Simulation summary

rev-vdW-DF2 gives an ordered monolayer of the carboxylic acid C7HF5O2 (R-COOH → RCOO* + H*, R = pentafluorophenyl, H* on a surface anion) on clean rutile TiO2(110) slab (packing density 3.49 molecules/nm², 2 per supercell) (remark: sensitive to the slab's thickness) an average number of molecule–surface bonds of 1.5 per molecule and an average adsorbate–substrate bond length d(O–Ti) of 2.08 Å. rev-vdW-DF2 predicts that an ordered monolayer of the thiol C12H10S (R-SH → RS* + H*, R = biphenyl-4-yl, H* on a surface anion) on clean GaN(10-10) surface (packing density 3.04 molecules/nm², 1 per supercell) has an average number of molecule–surface bonds of 2 per molecule and an average adsorbate–substrate bond length d(S–Ga) of 2.55 Å. rev-vdW-DF2 gives an ordered monolayer of C6H6O (R-OH → RO* + H*, R = phenyl, H* on a surface anion) on clean RuO2(110) surface (packing density 3.4 molecules/nm², 2 per supercell) (remark: r2SCAN+rVV10's magnetism here may be an artefact; without spin, though the layer may be magnetic) an average number of molecule–surface bonds of 1.5 per molecule, an average adsorbate–substrate bond length d(O–Ru) of 2.03 Å and a molecule–substrate bond length d(C–Ru) of 2.57 Å.